Sc₃Pd₂AuIn₃ (#189) by r2SCAN -> mean Sc Bader volume 11.8 Å^3, mean Pd Bader volume 25.3 Å^3, mean Au Bader volume 24.6 Å^3, mean In Bader volume 22.1 Å^3
RbLiCrO₄ (#173) by r2SCAN -> mean Rb Bader volume 26.0 Å^3, mean Li Bader volume 3.1 Å^3, mean Cr Bader volume 7.2 Å^3, mean O Bader volume 18.3 Å^3
V₆PtGe (#200) by r2SCAN -> mean V Bader volume 11.3 Å^3, mean Pt Bader volume 22.3 Å^3, mean Ge Bader volume 18.8 Å^3
TiNiZn (#63) by r2SCAN -> mean Ti Bader volume 10.2 Å^3, mean Ni Bader volume 16.1 Å^3, mean Zn Bader volume 13.8 Å^3
C₆H₇N₃ (#14) by r2SCAN+rVV10 -> mean C Bader volume 9.3 Å^3, mean H Bader volume 6.1 Å^3, mean N Bader volume 18.4 Å^3
SrMnPuO6 (P-31c) by r2SCAN+U -> mean Sr Bader volume 17.7 Å^3, mean Mn Bader volume 6.7 Å^3, mean Pu Bader volume 14.2 Å^3, mean O Bader volume 15.0 Å^3
SmFeC₂ (#38) by r2SCAN -> mean Sm Bader volume 16.9 Å^3, mean Fe Bader volume 12.7 Å^3, mean C Bader volume 11.4 Å^3
C₂HO₂Cl₃ (#14) by r2SCAN+rVV10 -> mean C Bader volume 5.3 Å^3, mean H Bader volume 1.4 Å^3, mean O Bader volume 16.0 Å^3, mean Cl Bader volume 29.2 Å^3